Computed values

At the r2SCAN+rVV10 level, the etch step (*O)2SiF(OH) + HF(g) + H2O(g) → (*O)SiF2(OH) + *OH + H2O(g) (HF breaking the Si-O back bond, with H2O as the proton's relay) on SiO2(0001) (α-quartz) with a surface hydroxyl density of 9.7 nm⁻² in the form of geminal silanols (1.44 nm² cell) (remark: the saddle covers only a later part of the step) shows a Si-F separation at the saddle point (bond formed in the reaction) of 1.68 angstrom, a O-H distance at the transition state (a bond that the reaction forms, shorter of two) of 0.96 Å, a O-H distance at the transition state (a bond that the reaction forms, longer of two) of 1.00 Å, a F-H separation at the saddle point (bond broken in the reaction) of 2.61 angstrom, an O-H separation at the saddle point (bond broken in the reaction) of 1.69 angstrom and a Si-O separation at the saddle point (bond broken in the reaction) of 2.00 angstrom.